DFT results

Compound; Space group; Method; First moment of the normalized silver partial phonon density of states [cm-1]; First moment of the normalized copper partial phonon density of states [cm-1]; First moment of the normalized indium partial phonon density of states [cm-1]; First moment of the normalized tin partial phonon density of states [cm-1]; First moment of the normalized sulfur partial phonon density of states [cm-1]
AgCuIn2Sn2S8; Imm2; r2SCAN meta-GGA; 86; 88; 119; 132; 250